{"formula": "CaSnIrO6", "sg": "P-31c", "xc": "r²SCAN", "maximum phonon frequency [cm⁻¹]": 704, "phonon band center [cm⁻¹]": 366, "equivalent Debye temperature for the first phonon frequency moment [K]": 702, "largest gap in the phonon spectrum [cm⁻¹]": 73, "zero-point vibrational energy [meV/atom]": 68.0, "constant-volume specific heat capacity at 298 K [J g⁻¹ K⁻¹]": 0.379}
{"formula": "Heusler ScCo2Sn", "xc": "r²SCAN", "maximum phonon frequency [cm⁻¹]": 293, "phonon band center [cm⁻¹]": 188, "equivalent Debye temperature for the first phonon frequency moment [K]": 360, "largest gap in the phonon spectrum [cm⁻¹]": 33, "zero-point vibrational energy [meV/atom]": 34.9, "constant-volume specific heat capacity at 298 K [J g⁻¹ K⁻¹]": 0.329}